Within DFT (PBE), the (010) surface of VMoH (space group Cm) (6.3 Å film) is found to have a work function of 4.0 eV.

Within DFT (PBEsol), a (0001)-oriented 4H-silver surface (11.8-Å-thick slab) is found to have a work function of 4.7 eV. As measured, Ag (Fm-3m) has a work function of 4.26 eV (pure bulk).

a (110)-oriented PtNiSi surface (space group F4̄3m) (9.7-Å-thick slab) was studied in DFT-LDA, where its work function equals 5.2 eV.

Within DFT (PBE), the (0001) surface of ReFe3 (space group P63/mmc) (8.1 Å film) is found to have a work function of 5.2 eV.

a (010)-oriented Ta₂Mo₃ surface (space group Fmmm) (4.6-Å-thick slab) was studied in r2SCAN meta-GGA, where its work function equals 4.6 eV.

Within rSCAN, an ultrathin sheet of Ge₂P₂Te (space group P3̄m1) (2 layers thick) is found to have a work function of 5.3 eV.

Within r2SCAN meta-GGA, a (010)-oriented chromium diantimonide surface (space group Pnnm) (6.9-Å-thick slab) (remark: not the ground state) is found to have a work function of 4.9 eV.

Within PBE+D3(BJ), a sheet of HfZrTi2Se8 (space group P2/m) (2 layers) is found to have a work function of 5.3 eV.

A (101̄0)-oriented film of AgTiGe (thickness ≈ 12 Å, indices referred to the ordered cell, Tl substituted for the outermost Ag) was studied in DFT (PBE), where its work function equals 3.5 eV.

An ultrathin sheet of CaNiPI (space group R3m) (layer number N = 1) was studied in DFT-LDA (remark: doubtful), where its work function equals 5.6 eV.

The (010) surface of Nb2WMo (space group Cmmm) (4.5 Å film) was studied in DFT (PBE), where its work function equals 4.5 eV.

a (010)-oriented C54 titanium digermanide surface (space group Fddd) (10.8-Å-thick slab) was studied in DFT-LDA, where its work function equals 4.8 eV.

a (001)-oriented zirconium disilicide surface (space group Cmcm) (3.7-Å-thick slab) was studied in DFT (PBE), where its work function equals 4.2 eV. Measurements on ZrSi2 (Cmcm) find a work function of 3.95 eV.

The (110) surface of CoAl3 (space group P4/mmm) (9.7 Å film) was studied in DFT (PBE), where its work function equals 4.5 eV.

Within r2SCAN meta-GGA, a (001)-oriented ZrTa₂Si₆ surface (space group C222) (20.1-Å-thick slab) is found to have a work function of 4.1 eV.

The (11-20) surface of 2H-LiNbS2 (space group P63/mmc) (5.0 Å film) was studied in DFT (PBE), where its work function equals 4.3 eV.